| crystal | functional | remark | migration energy of the substitutional tin–iridium vacancy complex along [001] [eV] | migration energy of the substitutional tin–iridium vacancy complex along [1-20] [eV] | E<sub>m</sub>(Sn_i) along [001], interstitial or interstitialcy [eV] | E<sub>m</sub>(Sn_i) along [1-20], interstitial or interstitialcy [eV] |
|---|---|---|---|---|---|---|
| Sn grain-boundary diffusion in fcc Ir along the Σ5 (210)[001] symmetric tilt boundary | PBEsol | the same calculation in r2SCAN missed its lab check | 2.72 | 3.15 | 1.70 | 2.40 |